DFT results

Calculations on the band of the Hf-O stretch of OH bonded to Hf (the 3rd highest in wavenumber of 3 such; 2 modes per cell) at the reacting site before the step Hf-O-H* + SiCl4 → Hf-O-SiCl3* + HCl (earlier: HfCl4 binds at O-H and loses Cl as HCl, then H2O replaces the grafted group's Cl with OH, releasing HCl (three times)) on α-cristobalite SiO2(101) with 4.9 single silanols per nm² (1.6 nm² cell) with rev-vdW-DF2 (remark: such values missed their lab check in r2SCAN+rVV10) yield a harmonic band position averaged over modes with intensities as weights of 531 cm^-1.
With r²SCAN+rVV10, we obtain for NH3 on bare tetragonal rutile SnO2(110) (molecular adsorption, coverage 0.78 nm⁻²) (remark: depends on the slab's thickness) an adsorbate binding energy Eb (more negative = stronger binding) of -1.98 eV.
With DFT-r2SCAN, we obtain for an O atom (bonded to 3 In; 3.81 Å from the defect) (the higher in shift of 2 such) at interstitial H (charge -1; as a hydroxyl; nearest metals In at 2.6 Å, In at 2.7 Å, In at 2.8 Å, In at 2.8 Å and In at 3.1 Å) in amorphous In2O3 (a-In2O3) (remark: not checked against measurements; a learned potential made the glass; it may ionize in a larger cell; metals trap two of the electrons, and in HSE06 such forms are almost never as stable as charge +1; includes a lasting rearrangement of the glass; without the cell's charged background, about 0.2 eV higher per unit of positive charge; with the core hole its sign may differ) an initial-state contribution to the O 1s binding energy shift from the average over O atoms in the defect-free film of -0.53 eV and an O 1s BE shift (initial state only, same atom, defective minus pristine) of -0.65 eV.
With ωB97M-V//ωB97X-D3(BJ), we obtain for the reactant complex of the gas-phase abstraction ScCl3 + H → ScCl2 + HCl (doublet) (remark: not checked against measurements) an enthalpy at 298 K with respect to the infinitely separated reactants of -11.9 kJ/mol.
Calculations on CCHCHC adsorbed on C49 TiSi2(021) with Si termination (a < c < b setting) with rev-vdW-DF2 (remark: this method missed its lab check) yield a formation energy ΔEf with respect to gaseous CH4 and H2 of 4.76 eV.
Calculations on the reaction H(g) + CH3* → CH2* + H2(g) (abstraction by a radical) at a surface C atom on otherwise H-covered diamond(111) (a neighbouring C bears H, 0.88 nm² cell) with rev-vdW-DF2//r²SCAN+rVV10 (remark: r2SCAN+rVV10 missed its lab check on barriers) yield a surface reaction barrier from the adsorbed reactant, E_act of 0.27 eV, an energy of the transition state above the separated reactants of 0.14 eV, a reverse barrier from the adsorbed products of 0.53 eV and an overall activation energy, largest rise from any state to a later one, with desorption included of 0.27 eV.
Calculations on the vacancy–H complex (v_Si–H_i) in silicon-I (total spin moment of 1 μB in the 0 charge state and 2 μB in the -1 charge state) with DD-r²SCAN (remark: the spin is unsure; such values missed their lab check) yield a PL FWHM (0 K, electron capture, initial charge 0) of 0.12 eV.
Calculations on SiH3* dissociation into SiH2* + H* on ScSi(010) (Sc/Si termination, c < a < b setting) with harmonic transition-state theory on RPBE//rev-vdW-DF2 yield a log10(k1/s⁻¹), forward step, T = 200 °C of 8.7, a log10(k1/s⁻¹), forward step, T = 300 °C of 9.3 and a log10(k1/s⁻¹), forward step, T = 400 °C of 9.7.
Calculations on the Mg–H complex (Mg_Hf–H_i) in baddeleyite-type hafnium oxide (q = -1) with DFT-r2SCAN (remark: such values missed their lab check) yield an initial-state O 1s core-level binding energy shift relative to the pristine crystal for an atom 3.0 Å from the defect center of -0.48 eV, a mean initial-state O 1s binding energy shift of 2 atoms at 3.2 Å from the defect centre, relative to the pristine crystal of -0.13 eV, an initial-state O 1s core-level binding energy shift relative to the pristine crystal for an atom 3.3 Å from the defect center of -0.17 eV and an initial-state O 1s core-level binding energy shift relative to the pristine crystal for an atom 3.6 Å from the defect center of -0.11 eV.
With DD-PBE0, we obtain for an O vacancy in amorphous In-Ga-Zn oxide (In:Ga:Zn = 4:1:1) (174-atom sample no. 6) (remark: a learned potential made the glass; not checked against measurements) a defect level +2/0 below EC (positive = below the CBM), with each charge state at its minimum-energy site of -0.06 eV.
Calculations on the surface reaction Ru(C2H5)_ads → Ru(CH3CH)_ads + H_ads on single-crystal Ru(0001) with optB88-vdW//rev-vdW-DF2 (remark: the same calculation in rev-vdW-DF2 missed its lab check) yield a transition-state energy relative to the adsorbed reactant of 0.49 eV.
Calculations on a vacancy of O in HfZrO4 (Pc) (on the O site with 2 Hf + 2 Zr neighbours at a mean 2.19 Å, net spin 0 μB at charge 0 and 1 μB at charge -1, in a metastable form at charge 0) with DFT-HSE06 (remark: from an extrapolated curve; such barriers missed their lab check, and real ones can be far lower) yield a classical e⁻ capture barrier (CCD curve crossing, q_initial = 0) of 0.02 eV and a Marcus-theory energy barrier to electron capture, initial charge 0 of 0.02 eV.
With DFT-r2SCAN, we obtain for an O atom (bonded to 1 Ga and 3 Zn; 2.84 Å from the defect) at an O vacancy holding one H (charge -1; as H on metal; the missing O was bonded to 1 Ga and 3 Zn; nearest metals Zn at 2.0 Å, Ga at 2.0 Å, In at 2.1 Å, Zn at 2.8 Å and Ga at 2.9 Å) in amorphous InGaZnO4 (cooled at 3 K/ps) (remark: not checked against measurements; a learned potential made the glass; metals trap two of the electrons, and in HSE06 such forms are almost never as stable as charge +1; without the cell's charged background, about 0.2 eV higher per unit of positive charge; with the core hole its sign may differ) an initial-state contribution to the O 1s binding energy shift from the average over O atoms in the defect-free film of 0.07 eV and an O 1s BE shift (initial state only, same atom, defective minus pristine) of -0.05 eV.
With HISS, we obtain for the N_O defect in a-Ga-Zn-O (Ga/Zn = 2/1) (3-fold O site, pre-defect distances 1.82/1.84 Å to Ga and 1.95 Å to Zn) (remark: a learned potential made the glass; not checked against measurements, and a related check on crystals missed; one site in one model) a ΔE for filling V_O with ½N2 (q = 0 → -1, EF = E_CBM, negative if favorable) of -0.87 eV and a ΔE for filling V_O with ½N2 (q = +2 → -1, EF = E_CBM, negative if favorable) of -2.53 eV.
Calculations on an O atom (bonded to 3 Ga; 2.83 Å from the defect) at an O vacancy (charge 0; the missing O was bonded to 3 Ga; nearest metals Ga at 1.6 Å, Ga at 1.6 Å, Ga at 2.3 Å, Ga at 3.3 Å and Ga at 3.7 Å) in amorphous Ga-Zn oxide (Ga:Zn = 5:1) with LAK on r²SCAN geometries (remark: such values missed their lab check; a learned potential made the glass) yield an electric quadrupole coupling constant C_Q of the O-17 nucleus of 5.19 MHz.
With r²SCAN+rVV10, we obtain for the TMA precursor adsorbed on bare GaSb(110) (molecular adsorption, coverage 0.63 nm⁻²) (remark: this method missed its lab check; counts from the monomer, though the vapour can be largely dimers) an adsorbate binding energy Eb (more negative = stronger binding) of -1.04 eV.
Calculations on a pair of neutral B and W atoms in vacuum (spin treatment: unrestricted, state: lowest found) with scalar-relativistic PBE0 (remark: unlike r2SCAN's) yield a net number of unpaired electrons at 1.8 Å of 5.
Calculations on SiMe2(NMe2)2 adsorbed on β-Si3N4(0001) with 6.0 NH2 and 6.0 NH per nm² (molecular adsorption, coverage 0.67 nm⁻²) with r²SCAN+rVV10 yield a net Bader charge of the adsorbate of 0.01 e and a VL shift upon adsorption of -0.07 eV.
Calculations on a Ti atom occupying a Ga lattice site (TiGa) in CuAu-type GaInAs2 (ordered alloy, ground-state structure in each charge state) with DD-r²SCAN (remark: not checked against measurements) yield a relaxation volume in charge state +1 with the Fermi level at the valence band maximum of 4.9 Å³, a trace of the relaxation volume tensor for q = +1, EF at the CBM of 20.9 Å³, a slope of defect formation energy vs. (001) biaxial tensile strain, charge state +1, Fermi level at VBM of -72 meV/% and a dE_f/dε under uniaxial stress ∥ [100] (tetragonal setting, tensile ε > 0, charge state +1, EF = E_VBM) of -35 meV/%.
With DFT (LDA), we obtain for wurtzite GaN ((0001) film at -1% biaxial strain) (remark: not checked against measurements) a thickness coupling coefficient kt² of 1.2 %.
Calculations on a pair of neutral Sc and Ga atoms in vacuum (lowest electronic state found, relative to the separated-atom limit) with scalar-relativistic MP2 (remark: not checked against measurements) yield a pair potential V(r) at r = 1.8 Å of 3.415 eV, a pair potential V(r) at r = 2 Å of 1.438 eV, a pair potential V(r) at r = 2.2 Å of 0.205 eV and a pair potential V(r) at r = 2.4 Å of -0.385 eV.
With CCSD(T)//ωB97X-D3(BJ), we obtain for the gas-phase dissociation Nb(O)Me3 → Nb(O)Me2 + CH3 (remark: not checked against measurements; some of this molecule's thresholds have a large triples correction) a BDE(0 K) of 3.12 eV.
Calculations on the gas-phase reaction PH2(NHtBu) → PH + tBuNH2 with PBE0-D3(BJ) yield a magnitude of the imaginary frequency at the transition state of 1526 cm^-1, a dTS(P-H), breaking bond of 1.596 Å, a dTS(P-N), breaking bond of 1.886 Å and a length of the incipient N-H bond at the first-order saddle point of 1.289 Å.
With rev-vdW-DF2 with HSE06 band edges, we obtain for an Al atom occupying a Ge lattice site (AlGe) in tetragonal GeSi3 (No. 115) (ordered compound, μi set to the pure elements) (remark: not checked against measurements) a formation energy (EF = Eg/2) of 0.61 eV and a stable charge state q at midgap EF of -1 e.
With PBE0-D3(BJ)//ωB97X-D3(BJ), we obtain for gaseous AlMe2(NHtBu) (name: (tert-butylamido)dimethylaluminium) (remark: not checked against measurements) an adiabatic IP of 7.73 eV.
Calculations on A15 GaMo3 (r2SCAN lattice parameters and atomic positions) with r²SCAN + spin-orbit coupling yield a ballistic conductance per unit area across the (001) plane of 0.604 ×10¹⁵ S/m², a ballistic conductance per unit area across the (110) plane of 0.538 ×10¹⁵ S/m² and a ballistic conductance per unit area across the (111) plane of 0.541 ×10¹⁵ S/m².
With ωB97X-D3(BJ), we obtain for the protonolysis channel of the gas-phase TiCl4 + (CH3)3CNH2 reaction leading to Ti((CH3)3CNH)Cl3 + HCl a length of the newly formed Ti–N bond in the first product of 1.82 Å, a Mayer bond index for the Ti-N bond formed in the first product of 1.28, a Hirshfeld atomic charge of titanium in product 1 of 0.44 e, a length of the newly formed H–Cl bond in the second product of 1.28 Å and a second-product Mayer bond order for the newly created H–Cl bond of 0.99.
With ωB97M-V//ωB97X-D3(BJ), we obtain for the YO + F channel of gas-phase YOF dissociation (remark: not checked against measurements) a BDE(0 K) of 6.00 eV.
Calculations on the reaction HfCp2Me2 → Hf(C5H5)2Me* + Me* (HfCp2Me2 = bis(cyclopentadienyl)dimethylhafnium) at a full inhibitor layer of ethanol (bound by EtOH → C2H5O* + ½ H2; 6.7 per nm²) on bare W(110) (1.48 nm² cell) with optB88-vdW//r²SCAN+rVV10 (remark: not checked against measurements; a product has no bond to the surface, and might desorb; the inhibitors move aside, over an unknown barrier) yield a reaction energy to the adsorbed products, relative to the separated reactants of 0.93 eV.
Calculations on cubic Rh6Ti2B (No. 225) (r2SCAN lattice parameters and atomic positions) with HSE06 + Boltzmann transport with a constant mean free path (remark: the same calculation in r2SCAN missed its lab check) yield an ordinary low-field Hall coefficient RH at 295 K (negative for electrons) of -0.087 ×10⁻¹⁰ m³/C.
With ωB97X-D3(BJ), we obtain for gaseous Cu(acac)Cl (acac: acetylacetonate) a permanent dipole moment of 6.90 D.
With HSE06 on r²SCAN+rVV10 geometries, we obtain for wurtzite GaN co-doped with Mg (4.17% of cation sites) and Hf (4.17% of cation sites) (fully relaxed Ga44Mg2Hf2N48 supercell, one special quasi-random structure) (remark: this method missed its lab check) a calculated band gap (counting any defect levels) of 3.25 eV.